Computed values

Crystal & Symmetry & Case & Theory & Remark & Result \\
\hline
tetragonal LaScS$_2$ & P4/mmm & - & PBEsol & - & directionally averaged resistivity–mean free path product 10.37 10⁻¹⁶ Ω m²; ρλ figure of merit for basal-plane transport 10.54 10⁻¹⁶ Ω m²; ρλ along the c-axis 10.06 10⁻¹⁶ Ω m²; Poisson's ratio (Voigt–Reuss–Hill average) 0.314; speed of sound (longitudinal, polycrystalline) 5.502 km/s; S-wave velocity of the polycrystalline material 2.866 km/s \\
Nb2V3Al & R-3m & -2.4% biaxial strain in the (11-20) plane & r2SCAN & - & mean atomic volume 14.9 A^3/atom \\
rhombohedral Zn$_3$InGaS$_6$ & R3m & - & HSE06 & doubtful: the cells may differ in a second way, such as a distortion that only some of them made, so their differences needn't come from the stated change & computed minimum vertical band gap 0.562 eV \\
monoclinic ScSn$_3$C$_3$N & Pm & - & HSE06 & - & lowest optical phonon frequency at Γ (imaginary shown as negative) 99.24 cm-1 \\
tetragonal BaCa$_3$Se$_4$ & P4/mmm & at 2 GPa & r²SCAN+SOC & - & mean atomic volume 28.1 A^3/atom \\
rhombohedral Ba$_2$La$_4$SO$_7$ & R3m & - & PBEsol & doubtful: the cell and its end members may not have kept one structure & E$_{mix}$ (ref. BaLa$_2$O$_4$ and BaLa$_2$S$_4$, both Fd$\bar{3}$m) 22.72 meV atom⁻¹ \\
Zn2SnSe4 & I-4 & - & PBEsol & - & average electron effective mass 0.10 m₀ \\
orthorhombic CdZnSSe & Pmm2 & - & PET-MAD-S 1.6 (machine-learned potential) & - & mean atomic volume 23.9 A^3/atom \\